According to MS-B86bl, Ti12Zn2AlGa [Fm-3] (remark: doubtful: it includes the strain energy of another functional's geometry) has a mixing energy relative to Ti6ZnGa and Ti6ZnAl in the Pm-3 structure of 0.065 meV atom⁻¹.